Calculated properties

Q: What does PBEsol give for rocksalt NpN (0 0 1) (film thickness 4.8 Å)?
A: The work function is 3.04 eV.

Task: estimate the r2SCAN result for the (110) surface of RuIr5 [P4/mmm] (5.7 Å film).
Answer: work function 5.29 eV

Task: estimate the PBEsol result for a (10-10) film of Y3Sb2Te (about 11 Å thick ({211} on the underlying cubic axes), with Sc for the outermost Y).
Answer: work function 3.77 eV

Q: What does r2SCAN give for the (100) surface of Ti2Nb3Ru5 [C2/m] (19.4 Å film)?
A: The work function is 3.96 eV.

Q: What does N12 give for monoclinic La₂Rh₂In₃ (1 0 0) [C2/m] (film thickness 4.7 Å)?
A: The work function is 2.33 eV.

Q: What does N12 give for orthorhombic CrIrCo₂ (0 0 1) [Cmcm] (film thickness 8.0 Å) (remark: doubtful)?
A: The work function is 4.84 eV.

Q: What does LDA give for P substituting for S (next to 1 Ti and 2 Zr) in a sheet of Zr3TiS8 (1 in 24) (remark: doubtful)?
A: The work function is 6.59 eV.

Task: estimate the HSE06 result for tetragonal Pd₆SnTe₂ (1 0 0) [I4mm] (film thickness 6.0 Å).
Answer: work function 4.74 eV